Formula & Space group & System & Method & Maximum site-projected spin moment [Bohr magnetons] \\
\hline
lacunar spinel V₄GaS₈(001) & F-43m & t_film = 4.8 Å & r2SCAN & 1.292 \\